First-principles data

When hexagonal V2CSb in P63/mmc is calculated with HISS, the computed electronic band gap is 0.0 eV.
We ran WC on cubic AlZn7 in Fm-3m and found that its near-Fermi-level density of states (DOS, window half-width ≈ 0.2 eV) is 0.278 states/eV per atom.
We ran r2SCAN+rVV10 on Ga5N4Sb in R3m and found that its V/N is 14 Å³ per atom.
We ran r2SCAN on Mg2HgZnS4 in Cm (+1.5% biaxial strain in the (010) plane) and found that its median of the optical transition energies is 6.514 eV, its E(ε) − E(0) is 3.324 meV atom⁻¹ and its average of the two in-plane principal stresses (tension taken as positive) is 1.592 GPa.
When rhombohedral BiIn2Te in R-3m is calculated with HSE06, the computed electronic band gap is 0.0 eV.
We ran optPBE-vdW on hexagonal dihafnium selenide in P63/mmc and found that its computed electronic band gap is 0.0 eV.
We ran PBEsol on V2OH2F2 in C2/c (remark: doubtful) and found that its hole effective mass m_h* harmonically averaged over directions is 4.618 m_e.
When orthorhombic Cr2Se2ClI in Pmm2 is calculated with r2SCAN+rVV10, the hole effective mass m_h* harmonically averaged over directions is 0.397 m_e and the largest atomic spin magnetic moment is 3.149 μ_B.
When monoclinic HgRb2Se2 in C2/m is calculated with HSE06, the V/N is 41 Å³ per atom.
When orthorhombic NiPtMoMn in Pmmm is calculated with MACE-MPA-0 (machine-learned potential), the bulk elastic modulus is 204 GPa.
We ran EAM (force field) on tetragonal Al4Cu3Pt in P4/mmm (remark: doubtful: it relaxed to a cell whose proportions differ from the given one's by over 8%) and found that its V/N is 15 Å³ per atom.
When Ni2AlB2 in Cmmm is calculated with r2SCAN, the near-Fermi-level density of states (DOS, window half-width ≈ 0.2 eV) is 0.231 states/eV per atom.
When tetragonal B7NP6 in I-4m2 (+3% (001) biaxial strain) is calculated with GFN1-xTB (tight binding), the m_e* is 0.42 m_e.
When tetragonal beta-bismuth oxide is calculated with SCAN, the m_e* is 0.33 m_e.
We ran TASK on monoclinic C8H18N2Te4 in C2/m (under 0.5 GPa pressure) and found that its m_e* is 1.59 m_e.
When cubic LiPt2Mn in Fm-3m is calculated with MACE-MPA-0 (machine-learned potential) (remark: not the ground state), the V/N is 14 Å³ per atom.